| Compound | Space group | Functional | Result | lab value |
|---|---|---|---|---|
| matlockite-type BiClO | - | r2SCAN shifted to the HSE06 gap + spin-orbit coupling | long-wavelength refractive index 2.40; electronic dielectric constant 5.76; real part of the complex refractive index at 589 nm 2.51; Δn (long-wavelength limit) 0.199; birefringence at a wavelength of 589 nm 0.228; V-number 17 | refractive index = 2.15 (at 589 nm, 298 K), size of the birefringence = 0.03 (bismoclite, at 589 nm) |
| HgFe2S2 | I4/mmm | r2SCAN+rVV10 shifted to the HSE06 gap | long-wavelength refractive index 2.90; electronic dielectric constant 8.40; real part of the complex refractive index at 589 nm 3.49; Δn (long-wavelength limit) 0.753; birefringence at a wavelength of 589 nm 1.208; direct optical absorption onset E_onset at 1 μm⁻¹ 1.55 eV | - |
| cubic F6UV | Fm-3m | r2SCAN+U shifted to the HSE06 gap | long-wavelength refractive index 1.59; electronic dielectric constant 2.54; real part of the complex refractive index at 589 nm 2.54; direct optical absorption onset E_onset at 1 μm⁻¹ 2.09 eV; theoretical offset of the absorption onset above the band gap 0.02 eV; direct optical absorption onset E_onset at 10 μm⁻¹ 2.13 eV | - |
| monoclinic CuH2O6Se2 | P21/c | r2SCAN shifted to the HSE06 gap | long-wavelength refractive index 1.77; electronic dielectric constant 3.13; real part of the complex refractive index at 589 nm 1.80; Δn (long-wavelength limit) 0.127; birefringence at a wavelength of 589 nm 0.145; V-number 35 | - |
| trigonal Ag2F6Pd | P-31m | r2SCAN shifted to the HSE06 gap | long-wavelength refractive index 2.45; electronic dielectric constant 6.02; real part of the complex refractive index at 589 nm 3.37; Δn (long-wavelength limit) 0.105; birefringence at a wavelength of 589 nm 0.250; direct optical absorption onset E_onset at 1 μm⁻¹ 2.31 eV | - |
| rhombohedral FI2La | R3m | r2SCAN shifted to the HSE06 gap + spin-orbit coupling | long-wavelength refractive index 2.08; electronic dielectric constant 4.32; real part of the complex refractive index at 589 nm 2.16; Δn (long-wavelength limit) 0.058; birefringence at a wavelength of 589 nm 0.065; V-number 18 | - |
| BaGdCuTe2Se | Cmcm | r2SCAN+rVV10 shifted to the HSE06 gap | long-wavelength refractive index 2.80; electronic dielectric constant 7.85; real part of the complex refractive index at 589 nm 3.17; Δn (long-wavelength limit) 0.068; birefringence at a wavelength of 589 nm 0.030; direct optical absorption onset E_onset at 1 μm⁻¹ 1.74 eV | - |
| YCl3 | P-31c | r2SCAN+rVV10 shifted to the HSE06 gap | long-wavelength refractive index 1.73; electronic dielectric constant 2.98; real part of the complex refractive index at 589 nm 1.75; Δn (long-wavelength limit) 0.029; birefringence at a wavelength of 589 nm 0.031; V-number 38 | - |
| Sr2BiAlS5 | Cmc21 | r2SCAN shifted to the HSE06 gap + spin-orbit coupling | long-wavelength refractive index 2.52; electronic dielectric constant 6.37; real part of the complex refractive index at 589 nm 2.79; Δn (long-wavelength limit) 0.077; birefringence at a wavelength of 589 nm 0.127; direct optical absorption onset E_onset at 1 μm⁻¹ 2.44 eV | - |
| rhombohedral BaCl6Na2Pb | R3 | r2SCAN shifted to the HSE06 gap + spin-orbit coupling | long-wavelength refractive index 1.78; electronic dielectric constant 3.17; real part of the complex refractive index at 589 nm 1.82; Δn (long-wavelength limit) 0.029; birefringence at a wavelength of 589 nm 0.033; V-number 25 | - |
| orthorhombic F4GaNa | Pbcn | r2SCAN shifted to the HSE06 gap | long-wavelength refractive index 1.40; electronic dielectric constant 1.96; real part of the complex refractive index at 589 nm 1.41; Δn (long-wavelength limit) 0.013; birefringence at a wavelength of 589 nm 0.013; V-number 100 | - |
| monoclinic Ca2O6TiV | P21/c | r2SCAN+U shifted to the HSE06 gap | long-wavelength refractive index 2.32; electronic dielectric constant 5.39; real part of the complex refractive index at 589 nm 2.54; Δn (long-wavelength limit) 0.061; birefringence at a wavelength of 589 nm 0.143; direct optical absorption onset E_onset at 1 μm⁻¹ 2.36 eV | - |
| cubic HfP4Sr4 | P-43n | r2SCAN+rVV10 shifted to the HSE06 gap | long-wavelength refractive index 2.68; electronic dielectric constant 7.19; real part of the complex refractive index at 589 nm 3.19; direct optical absorption onset E_onset at 1 μm⁻¹ 2.26 eV; theoretical offset of the absorption onset above the band gap 0.01 eV; direct optical absorption onset E_onset at 10 μm⁻¹ 2.44 eV | - |
| Y2I2Cl | C2/m | r2SCAN+rVV10 shifted to the HSE06 gap | long-wavelength refractive index 2.76; electronic dielectric constant 7.60; real part of the complex refractive index at 589 nm 2.13; Δn (long-wavelength limit) 0.276; birefringence at a wavelength of 589 nm 0.700; direct optical absorption onset E_onset at 1 μm⁻¹ 1.19 eV | - |
| Tl3ICl2 | Immm | r2SCAN+rVV10 shifted to the HSE06 gap | long-wavelength refractive index 2.21; electronic dielectric constant 4.90; real part of the complex refractive index at 589 nm 2.35; Δn (long-wavelength limit) 0.012; birefringence at a wavelength of 589 nm 0.022; direct optical absorption onset E_onset at 1 μm⁻¹ 2.71 eV | - |
| Mg2Cr2O7 | C2/m | r2SCAN+U shifted to the HSE06 gap | long-wavelength refractive index 2.87; electronic dielectric constant 8.24; Δn (long-wavelength limit) 1.455; birefringence at a wavelength of 589 nm 2.311; direct optical absorption onset E_onset at 1 μm⁻¹ 1.03 eV; theoretical offset of the absorption onset above the band gap 0.04 eV | - |